| compound | system | method | r2SCAN+U O K-edge energy at the first inflection point [eV] | energy of the first peak in the r2SCAN+U O K-edge XANES [eV] | absorption cross section at the first peak of the O K edge (r2SCAN+U) [Mb] | photon energy of the strongest O 1s X-ray absorption peak from r²SCAN+U [eV] |
|---|---|---|---|---|---|---|
| monoclinic MnCuO2 | element: O, hole: whole | r2SCAN+U, with a whole hole | 530.0 | 530.4 | 0.53 | 541.1 |